Be4Te3Se (space group P-4m2), temperature: 300, carriers: electrons, doping: 19; r²SCAN; AMSET electron mobility along the second-best axis at 300 K: 508 cm² V⁻¹ s⁻¹; ratio of POP to total scattering rate for electrons in the pristine crystal at T = 300 K: 68 %; polar optical phonon scattering rate of electrons in the pure crystal at 300 K: 8.0 per ps; electron drift mobility μ computed using AMSET at a carrier density of 10¹⁹ cm⁻³ and 300 K: 91 cm² V⁻¹ s⁻¹; electrical conductivity σ calculated with AMSET for 10¹⁹ cm⁻³ electron doping at 300 K: 145 S/cm; (S²σ)_max along the best-performing axis (n-type, T = 300 K, AMSET): 9.0 μW/(cm K²)